Simulation summary

formula	symmetry	system	functional	lattice thermal conductivity along c at 300 K by the Boltzmann equation in r2SCAN [W/(m K)]
GeNb<sub>2</sub>Te<sub>4</sub>	P-1, No. 2	temperature: 300	r2SCAN+rVV10	13.60
MgBeSiO4	Cmcm	temperature: 300	r2SCAN meta-GGA	49.35